Calculated properties

[r2SCAN+rVV10] NiLa₅Se₄ (space group R3̄m): crystal density = 6.41 g/cc, energy relative to competing phases = 39 meV/atom, cohesive energy Ec = 5.52 eV/atom, density of states at the Fermi level = 0.59 per eV per atom
[DFT-r2SCAN] BeKH₃ (space group I4/mmm): crystal density = 1.32 g/cc, cohesive energy Ec = 2.61 eV/atom
[DFT-PBE] ZnAuLa (space group P6₃/mmc): crystal density = 9.40 g/cc, energy relative to competing phases = -27 meV/atom, cohesive energy Ec = 3.47 eV/atom, density of states at the Fermi level = 0.68 per eV per atom
[r2SCAN+rVV10] Ra₃AsI₃ (space group C2): crystal density = 6.37 g/cc, energy relative to competing phases = 29 meV/atom, cohesive energy Ec = 3.56 eV/atom